Calculations on the (0001) face of Ni3In (space group P63/mmc) with DFT (r2SCAN) (remark: on (0001), next to Ni) yield an energy of H2S's fragments side by side in r2SCAN of -2.26 eV. With DFT (r2SCAN), we obtain for the (0001) surface of Fe7Pt6 (space group R-3m) (remark: on the Pt side of (0001), S next to Fe and Pt, H to Pt) an energy of H2S's fragments side by side in r2SCAN of -1.64 eV. Calculations on the (111) face of L12 Pt3In (space group Pm-3m) with DFT (r2SCAN) (remark: on (111), S next to In and Pt, H to Pt) yield an energy of H2S's fragments side by side in r2SCAN of -0.96 eV. Calculations on the (10-14) face of Ni3Si4 (space group R-3m) with DFT (r2SCAN) (remark: on (10−14), S next to Si, H to Ni and Si) yield an energy of H2S's fragments side by side in r2SCAN of -1.04 eV. With DFT (r2SCAN), we obtain for the (0001) face of D024 TiPd3 (remark: on the second side of (0001), next to Pd and Ti) an energy of H2S's fragments side by side in r2SCAN of -1.95 eV. With DFT (r2SCAN), we obtain for the (103) face of CaPd5Ge2 (space group Immm) (remark: on (103), next to Ca and Pd) an energy of H2S's fragments side by side in r2SCAN of -1.68 eV. With DFT (r2SCAN), we obtain for the (301) surface of ZrPd4Au4 (space group I4/mmm) (remark: on (301), S next to Pd and Zr, H to Au, Pd and Zr) an energy of H2S's fragments side by side in r2SCAN of -1.81 eV. With DFT (r2SCAN), we obtain for the (112) face of CaPdIn5 (space group P4/mmm) (remark: on (112), nearest to In) an energy of H2S's fragments side by side in r2SCAN of -0.79 eV. Calculations on the (112) face of LaPd2Ga2 (space group P4/nmm) with DFT (r2SCAN) (remark: on (112), S next to La and Pd, H to Ga, La and Pd) yield an energy of H2S's fragments side by side in r2SCAN of -1.51 eV. With DFT (r2SCAN), we obtain for the (510) surface of Mn3Pd7 (space group C2/m) (remark: on (510), S next to Mn and Pd, H to Pd) an energy of H2S's fragments side by side in r2SCAN of -1.76 eV. With DFT (r2SCAN), we obtain for the (100) face of A15 V3Pd (remark: on the V2Pd side of (100), S next to Pd and V, H to V) an energy of H2S's fragments side by side in r2SCAN of -3.03 eV. Calculations on the (011) face of Pd2PtP (space group Pnma) with DFT (r2SCAN) (remark: on (011), S next to Pd, H to Pd and Pt) yield an energy of H2S's fragments side by side in r2SCAN of -1.26 eV. With DFT (r2SCAN), we obtain for the (111) face of Ni20Zn3B6 (space group Fm-3m) (remark: on the Ni6Zn side of (111), next to Ni) an energy of H2S's fragments side by side in r2SCAN of -2.27 eV. Calculations on the (001) face of Gd2Pt (space group Pnma) with DFT (r2SCAN) (remark: on (001), S next to Gd, H to Gd and Pt) yield an energy of H2S's fragments side by side in r2SCAN of -2.94 eV. Calculations on the (100) face of La2Pt3GaSi4 (space group P-4m2) with DFT (r2SCAN) (remark: on the LaPtGaSi2 side of (100), S next to La, H to La and Si) yield an energy of H2S's fragments side by side in r2SCAN of -1.30 eV. With DFT (r2SCAN), we obtain for the (111) surface of Zr6PtGa (space group Pm-3) (remark: on (111), S next to Zr, H to Ga and Zr) an energy of H2S's fragments side by side in r2SCAN of -3.19 eV.